Calculated properties

compound  symmetry  case  theory  remark  result
hexagonal titanium boride (TiB2)  P6/mmm  Mg solute, chemical-potential range limited by precipitation of the pure elements or by vacancies forming spontaneously, without other compounds as competing phases  RPBE on r2SCAN geometries  not checked against measurements; may not be converged with the cell's size; this route is in doubt  equilibrium activation energy for diffusion by the interstitial mechanism, relative to its most stable site (Ti-rich limit) 9.14 eV; equilibrium activation energy for diffusion by the interstitial mechanism, relative to its most stable site (B-rich limit) 12.25 eV
trigonal tungsten carbide (W2C)  P-31m  V solute, chemical-potential range limited by precipitation of the pure elements or by vacancies forming spontaneously, without other compounds as competing phases  DFT (r2SCAN)  not checked against measurements  equilibrium activation energy for diffusion by the interstitial mechanism, relative to its most stable site (W-rich limit) 6.21 eV; equilibrium activation energy for diffusion by the interstitial mechanism, relative to its most stable site (C-rich limit) 6.25 eV
cubic zirconium carbide (ZrC)  Fm-3m  Ni solute, chemical-potential range limited by precipitation of the pure elements or by vacancies forming spontaneously, without other compounds as competing phases  RPBE on r2SCAN geometries  not checked against measurements  equilibrium activation energy for diffusion by the interstitial mechanism, relative to its most stable site (Zr-rich limit) 3.29 eV; equilibrium activation energy for diffusion by the interstitial mechanism, relative to its most stable site (C-rich limit) 2.41 eV
hexagonal niobium nitride (NbN)  P-6m2  Fe solute, chemical-potential range limited by precipitation of the pure elements or by vacancies forming spontaneously, without other compounds as competing phases  optB86b-vdW on r2SCAN geometries  not checked against measurements  equilibrium activation energy for diffusion by the interstitial mechanism, relative to its most stable site (Nb-rich limit) 6.43 eV; equilibrium activation energy for diffusion by the interstitial mechanism, relative to its most stable site (N-rich limit) 9.10 eV
tetragonal molybdenum silicide (MoSi2)  I4/mmm  Nb solute, chemical-potential range limited by precipitation of the pure elements or by vacancies forming spontaneously, without other compounds as competing phases  RPBE on r2SCAN geometries  not checked against measurements; may not be converged with the cell's size; this route is in doubt  equilibrium activation energy for diffusion by the interstitial mechanism, relative to its most stable site (Mo-rich limit) 8.18 eV; equilibrium activation energy for diffusion by the interstitial mechanism, relative to its most stable site (Si-rich limit) 9.56 eV
cubic hafnium carbide (HfC)  Fm-3m  Sn solute, chemical-potential range limited by precipitation of the pure elements or by vacancies forming spontaneously, without other compounds as competing phases  DFT (r2SCAN)  not checked against measurements  equilibrium activation energy for diffusion by the interstitial mechanism, relative to its most stable site (Hf-rich limit) 8.41 eV; equilibrium activation energy for diffusion by the interstitial mechanism, relative to its most stable site (C-rich limit) 9.85 eV
orthorhombic molybdenum nitride (MoN)  Pnma  Mg solute, chemical-potential range limited by precipitation of the pure elements or by vacancies forming spontaneously, without other compounds as competing phases  DFT (r2SCAN)  not checked against measurements; the perfect host can distort, which makes this less sure; this route is in doubt  equilibrium activation energy for diffusion by the interstitial mechanism, relative to its most stable site (Mo-rich limit) 9.71 eV; equilibrium activation energy for diffusion by the interstitial mechanism, relative to its most stable site (N-rich limit) 10.74 eV
hexagonal niobium silicide (NbSi2)  P6_222  Mo solute, chemical-potential range limited by precipitation of the pure elements or by vacancies forming spontaneously, without other compounds as competing phases  RPBE on r2SCAN geometries  not checked against measurements  equilibrium activation energy for diffusion by the interstitial mechanism, relative to its most stable site (Nb-rich limit) 4.87 eV; equilibrium activation energy for diffusion by the interstitial mechanism, relative to its most stable site (Si-rich limit) 6.45 eV